DFT results

Within RPBE, ruthenium diffusion along the Σ9 (114)[11̄0] symmetric tilt grain boundary in bcc Mo (remark: the same calculation in r2SCAN missed its lab check) is found to have a diffusion barrier of the Ru_MoV_Mo pair along [11̄0] of 1.24 eV, a diffusion barrier of the Ru_MoV_Mo pair along [221̄] of 1.65 eV, a Ru interstitial(cy) migration barrier along [11̄0] of 1.20 eV and a Ru interstitial(cy) migration barrier along [221̄] of 2.06 eV.